r²SCAN gives Pt$_{2}$Sr$_{3}$P$_{4}$ (No. 12) a nearest neighbours (P–P) of 2.29 Å, a nearest neighbours (Pt–P) of 2.33 Å, a nearest neighbours (Sr–P) of 3.19 Å and a nearest neighbours (Sr–Pt) of 3.19 Å.

r²SCAN predicts that AlPd$_{2}$Ti$_{2}$Sb (No. 122) has a nearest neighbours (Ti–Pd) of 2.55 Å, a nearest neighbours (Pd–Al) of 2.59 Å and a nearest neighbours (Pd–Sb) of 2.67 Å.

r²SCAN+U gives RaV(PO4)2 (C2/m) a nearest neighbours (P–O) of 1.52 Å, a nearest neighbours (V–O) of 1.84 Å and a nearest neighbours (Ra–O) of 2.86 Å.

r²SCAN+rVV10 gives C15H10BF2N3O2 (P-1) a nearest neighbours (C–H) of 1.08 Å, a nearest neighbours (O–N) of 1.23 Å, a nearest neighbours (C–N) of 1.34 Å, a nearest neighbours (C–C) of 1.38 Å and a nearest neighbours (B–F) of 1.39 Å.

r²SCAN gives Bi$_{2}$AuSc$_{6}$ (No. 189) a nearest neighbours (Sc–Au) of 2.77 Å and a nearest neighbours (Sc–Bi) of 3.03 Å.

r²SCAN+rVV10 gives C$_{24}$H$_{20}$Br$_{2}$O$_{6}$ (No. 2) a nearest neighbours (C–H) of 1.08 Å, a nearest neighbours (C–O) of 1.21 Å, a nearest neighbours (C–C) of 1.38 Å and a nearest neighbours (C–Br) of 1.89 Å.

r²SCAN+rVV10 predicts that H$_{2}$TeCl$_{6}$ (No. 15) has a nearest neighbours (H–Cl) of 1.30 Å and a nearest neighbours (Te–Cl) of 2.34 Å.

r²SCAN predicts that ZrHf$_{2}$Ca$_{3}$P$_{6}$ (No. 12) has a nearest neighbours (Hf–P) of 2.65 Å, a nearest neighbours (Zr–P) of 2.67 Å and a nearest neighbours (Ca–P) of 2.86 Å.

r²SCAN+rVV10 predicts that NpThK$_{2}$Te$_{4}$ (No. 10) has a nearest neighbours (Th–Te) of 3.16 Å, a nearest neighbours (Np–Te) of 3.18 Å and a nearest neighbours (K–Te) of 3.46 Å.

r²SCAN gives Ta5NbRu4 (C2/m) a nearest neighbours (Ta–Ru) of 2.70 Å and a nearest neighbours (Ta–Nb) of 2.74 Å.

r²SCAN+U predicts that CuK$_{2}$P$_{2}$O$_{7}$ (No. 62) has a nearest neighbours (P–O) of 1.49 Å, a nearest neighbours (Cu–O) of 1.95 Å and a nearest neighbours (K–O) of 2.59 Å.

r²SCAN predicts that TlPbYF6 (P42nm) has a nearest neighbours (Y–F) of 2.18 Å, a nearest neighbours (Pb–F) of 2.43 Å and a nearest neighbours (Tl–F) of 2.63 Å.

r²SCAN predicts that Al$_{12}$AuSc$_{4}$ (No. 229) has a nearest neighbours (Au–Al) of 2.51 Å, a nearest neighbours (Al–Al) of 2.70 Å and a nearest neighbours (Sc–Al) of 2.98 Å.

r²SCAN gives NiHfGe (No. 216) a nearest neighbours (Hf–Ni) of 2.52 Å and a nearest neighbours (Ni–Ge) of 2.52 Å.

r²SCAN+rVV10 gives RbLi2As (Pmmn) a nearest neighbours (Li–As) of 2.60 Å and a nearest neighbours (Rb–Li) of 3.41 Å.

r²SCAN gives Al$_{4}$InAg$_{3}$Ca$_{2}$ (No. 115) a nearest neighbours (Ag–Al) of 2.53 Å, a nearest neighbours (In–Al) of 2.73 Å and a nearest neighbours (Ca–Al) of 3.31 Å.

r²SCAN predicts that Sc3ZrIr (C2/m) has a nearest neighbours (Sc–Ir) of 2.70 Å and a nearest neighbours (Zr–Zr) of 3.05 Å.

r²SCAN+U gives FeKAsF$_{6}$ (No. 5) a nearest neighbours (As–F) of 1.82 Å, a nearest neighbours (Fe–F) of 1.92 Å and a nearest neighbours (K–F) of 2.59 Å.

r²SCAN+rVV10 gives MgBa$_{2}$S$_{2}$Cl$_{2}$ (No. 139) a nearest neighbours (Mg–S) of 2.46 Å, a nearest neighbours (Mg–Cl) of 2.82 Å and a nearest neighbours (Ba–Cl) of 3.13 Å.

r²SCAN predicts that Ti$_{10}$GeSb$_{6}$ (No. 162) has a nearest neighbours (Ti–Ge) of 2.54 Å, a nearest neighbours (Ti–Ti) of 2.75 Å and a nearest neighbours (Ti–Sb) of 2.77 Å.

r²SCAN gives PbRbFr$_{2}$F$_{6}$ (No. 225) a nearest neighbours (Pb–F) of 2.24 Å, a nearest neighbours (Rb–F) of 2.66 Å and a nearest neighbours (Fr–F) of 3.47 Å.

r²SCAN gives AlSrBa$_{2}$Ge$_{2}$ (No. 72) a nearest neighbours (Al–Ge) of 2.65 Å, a nearest neighbours (Sr–Ge) of 3.20 Å and a nearest neighbours (Ba–Ge) of 3.30 Å.

r²SCAN gives NiThAs (No. 109) a nearest neighbours (Ni–As) of 2.35 Å and a nearest neighbours (Th–Ni) of 3.10 Å.

r²SCAN predicts that Al$_{3}$AgLa (No. 119) has a nearest neighbours (Al–Al) of 2.58 Å, a nearest neighbours (Ag–Al) of 2.64 Å and a nearest neighbours (La–Al) of 3.33 Å.